Simulation summary

exit-channel complex of the gas-phase WOF$_4$ + Si$_2$Cl$_6$ → WO(SiCl$_3$)F$_3$ + SiCl$_3$F silylation, S = 0
functional: ωB97X-D3(BJ)
r_W–F (bond cleaved in the reaction): 2.56 angstrom
W-F Mayer bond order (bond broken by the reaction): 0.09
scissile Si–Si bond distance: 4.30 angstrom
Mayer index for the Si–Si bond that undergoes scission: 0.00
W–Si distance (bond formed in the reaction): 2.60 angstrom
Mayer bond order (MBO) of the W–Si bond created during the reaction: 0.85